Relaxed structures from a DFT study of the aqueous cleavage of the Sn-O bond of SnF3-OSi(OH)3 (a cluster model of a silicate of Sn) by HF2⁻; 3 further explicit waters

They can include metastable forms and fragments. Learned potentials proposed many of the starting structures.

The reactants' complex (5 F, 10 H, 7 O, 1 Si and 1 Sn atoms, charge -1, singlet), relaxed in B3LYP-D4 in a continuum of water:
24
pbc="F F F"
O 0.177 -0.987 2.41
Si -1.094 -0.254 1.692
O -1.003 1.393 1.824
O -2.433 -0.666 2.553
O -1.244 -0.611 0.14
Sn -0.603 -0.658 -1.743
F -1.939 0.663 -2.397
F 0.208 -0.835 -3.556
F -1.784 -2.208 -2.153
F 2.929 0.629 -0.019
F 2.284 -1.412 0.876
O 0.73 0.991 -1.467
O -0.396 2.985 -0.284
O 0.939 -2.052 -1.155
H 0.994 -1.145 1.876
H -0.853 1.78 2.7
H -2.602 -1.608 2.706
H 2.686 -0.281 0.42
H 0.288 1.809 -1.042
H 1.569 0.83 -0.961
H -0.701 2.496 0.519
H -1.206 3.263 -0.741
H 1.497 -1.836 -0.332
H 1.557 -2.285 -1.869

The products' complex (5 F, 10 H, 7 O, 1 Si and 1 Sn atoms, charge -1, singlet), relaxed in B3LYP-D4 in a continuum of water:
24
pbc="F F F"
O 2.023 -0.351 1.792
Si 1.441 -1.519 0.827
O 1.885 -1.408 -0.741
O -0.205 -1.461 0.935
O 2.061 -2.953 1.309
Sn -1.298 1.593 -1.357
F -1.315 2.311 -3.204
F -2.84 2.726 -0.839
F -0.004 2.977 -0.702
F 0.275 0.432 -1.805
F -2.489 0.053 -1.821
O -1.756 -2.437 -0.959
O -1.375 0.823 0.649
O 1.389 2.241 1.537
H 1.767 0.602 1.657
H 0.958 2.541 0.708
H -0.746 -1.941 0.236
H 1.364 -0.752 -1.256
H 2.008 -3.192 2.246
H -1.093 1.441 1.347
H -0.901 -0.061 0.82
H 2.169 2.807 1.64
H -2.047 -1.584 -1.35
H -1.273 -2.888 -1.669

An intermediate (5 F, 10 H, 7 O, 1 Si and 1 Sn atoms, charge -1, singlet), relaxed in B3LYP-D4 in a continuum of water:
24
pbc="F F F"
O 0.185 -1.735 2.857
Si -0.424 -1.441 1.36
O 0.409 -2.394 0.321
O -2.003 -1.873 1.439
O -0.279 0.125 0.938
Sn -1.552 1.447 0.058
F -3.13 0.521 0.925
F -2.819 2.707 -0.824
F -1.741 0.211 -1.539
F -0.036 2.378 -0.93
F -1.345 2.716 1.581
O 2.388 0.573 0.829
O 1.916 0.897 -1.636
O 0.443 -1.153 -2.155
H 1.148 -1.724 2.968
H 0.467 -1.596 -3.017
H -2.633 -1.13 1.319
H 0.461 -2.081 -0.611
H 1.414 0.536 1.013
H 2.254 0.739 -0.666
H 1.175 1.564 -1.49
H 2.712 1.38 1.258
H -0.437 -0.707 -2.084
H 1.428 0.041 -1.914

An intermediate (5 F, 10 H, 7 O, 1 Si and 1 Sn atoms, charge -1, singlet), relaxed in B3LYP-D4 in a continuum of water:
24
pbc="F F F"
O -0.607 0.428 -2.369
Si 0.558 1.184 -1.541
O 2.06 0.751 -1.984
O 0.262 2.767 -1.786
O 0.415 0.824 0.095
Sn 1.538 -0.456 1.399
F 2.646 -1.641 2.536
F 3.153 0.083 0.33
F -0.129 -0.983 2.364
F 1.765 1.099 2.605
F 1.205 -1.924 0.072
O -2.517 -1.105 1.031
O -1.833 1.484 0.907
O -1.137 -1.965 -1.269
H -0.849 -0.491 -2.075
H -1.314 -2.755 -1.803
H 0.926 3.417 -1.511
H 2.684 0.512 -1.263
H -1.738 -1.222 1.614
H -1.84 1.851 1.805
H -2.25 0.578 0.974
H -0.284 -2.132 -0.808
H -0.52 1.139 0.511
H -2.196 -1.445 0.167

An intermediate (5 F, 10 H, 7 O, 1 Si and 1 Sn atoms, charge -1, singlet), relaxed in B3LYP-D4 in a continuum of water:
24
pbc="F F F"
O 0.397 -2.268 -0.717
Si 1.482 -1.042 -0.903
O 1.857 -1.027 -2.496
O 2.86 -1.287 -0.051
O 0.71 0.294 -0.417
Sn 0.772 1.44 1.264
F -0.55 2.726 0.469
F 2.306 2.527 0.612
F 0.713 2.453 2.976
F -3.311 -0.141 -1.208
F 2.02 0.105 2.12
O -1.877 -1.555 0.667
O -0.859 0.303 2.071
O -1.454 1.302 -1.687
H 0.633 -3.173 -0.972
H 2.558 -0.433 -2.802
H 2.824 -0.924 0.858
H -1.454 2.052 -1.058
H -1.119 -1.911 0.148
H -2.465 -1.136 0.003
H -1.284 -0.441 1.483
H -1.584 0.83 2.447
H -0.648 0.807 -1.386
H -2.527 0.5 -1.42

An intermediate (5 F, 10 H, 7 O, 1 Si and 1 Sn atoms, charge -1, singlet), relaxed in B3LYP-D4 in a continuum of water:
24
pbc="F F F"
O -0.319 -2.749 -0.844
Si -0.996 -1.708 0.202
O -0.372 -1.759 1.692
O -2.586 -1.991 0.411
O -0.766 -0.165 -0.437
Sn 0.675 0.648 -1.804
F -0.828 1.291 -2.916
F 0.657 -1.144 -2.709
F 0.711 2.348 -0.771
F 1.741 -0.286 1.827
F 2.049 1.295 -3.075
O -1.831 1.58 0.985
O 2.178 -0.05 -0.507
O 0.587 2.153 1.99
H 0.085 -2.372 -1.656
H 0.468 -1.238 1.838
H -3.135 -2.181 -0.365
H -1.265 0.589 0.131
H -2.487 1.216 1.601
H 0.79 2.421 1.072
H 1.993 -0.163 0.565
H 2.672 -0.826 -0.82
H 1.011 1.265 2.056
H -1.034 1.827 1.532
